Simulation summary

Crystal, Symmetry, Case, experiment, Theory, Remark, Formation enthalpy [eV atom⁻¹]
Ga2AlPAs2, #44, -, -, PBE, -, -0.42
rocksalt cadmium monoxide, -, -, formation enthalpy = -1.338 eV/atom (monteponite), r2SCAN, -, -1.26
La3NbO7, #63, -, -, MACE-MPA-0 (machine-learned potential), -, -3.45
aktashite (Cu6Hg3As4S12), -, -, -, r2SCAN, doubtful: it includes the strain energy of another functional's geometry, -0.27
Nb6AlIr, #200, -, -, PW91, -, -0.33
Y3BiO4SeS, #38, -, -, PBEsol, -, -2.64
In4NPAs2, #8, -, -, r2SCAN, doubtful: it includes the strain energy of another functional's geometry, -0.20
BeTe, F-43m, -, -, PBEsol, -, -0.35
ordered Hf0.5Zr0.5S2, #12, "2D sheet, 1-layer", -, PET-OMat-S (machine-learned potential), doubtful: it includes the strain energy of another functional's geometry, -1.57
Hf3Ge2, #127, -, -, LDA, doubtful: it includes the strain energy of another functional's geometry, -0.78
tetradymite-type Bi2Se2Te, -, -, formation enthalpy = -128 kJ/mol, r2SCAN+D4, doubtful: it includes the strain energy of another functional's geometry, -0.35
NbTiO4, #8, -, -, rSCAN, doubtful: it includes the strain energy of another functional's geometry, -2.95
AgCdSb, #216, -, -, PET-OMAD-S (machine-learned potential), -, 0.01
2H-LiNbS2, -, -, -, PBE, doubtful: it includes the strain energy of another functional's geometry, -1.39
ScIn2GaAl2N6, #8, -, -, PBEsol, -, -0.85
CrSn2, #180, -, -, PET-OMat-S (machine-learned potential), -, 0.37
ordered CdSe0.5Te0.5, #156, -, -, PBEsol, doubtful: it includes the strain energy of another functional's geometry, -0.44
CdCuAl4O8, #216, -, -, LDA, doubtful: it includes the strain energy of another functional's geometry, -2.62
chalcopyrite CdGeAs2, I-42d, -, formation enthalpy = -64.8 kJ/mol, MACE-MPA-0 (machine-learned potential), -, -0.10
Co3Pt2Cu3Al8, Pmm2, -, -, MACE-MPA-0 (machine-learned potential), -, -0.55
In3As2Sb, P3m1, -, -, PBEsol, -, -0.13
CsGaTe2, #15, -, -, PBE, -, -0.75
Fe3Ni5, #10, -, -, PBEsol, doubtful: it includes the strain energy of another functional's geometry, 0.00
Au4BrCl3, Imm2, -, -, PBE, -, -0.24
MoSe2, P21/m, -, "MoSe2 (P63/mmc): formation enthalpy = -234.4 kJ/mol (298 K, fluorine combustion calorimetry)", SCAN, doubtful: it includes the strain energy of another functional's geometry, -0.58
V2SbTeS, P21/m, -, -, SevenNet-l3i5 (machine-learned potential), -, -0.48
ordered Mg0.25Cd0.5Zn0.25S, #6, -, -, SevenNet-0 (machine-learned potential), -, -0.86
Mg6SiGe2, #71, -, -, PBEsol, -, -0.24
ordered HfSnS1.5Te1.5Se, #6, -, -, SevenNet-0 (machine-learned potential), doubtful: it includes the strain energy of another functional's geometry, -0.73
Sn2GeSeTe2, #156, -, -, PBEsol, -, -0.26
ordered CsAl0.5Ga0.5S2, #5, -, -, r2SCAN, -, -1.41
TiMo3C2N2, #164, -, -, PET-OMAD-S (machine-learned potential), -, -0.55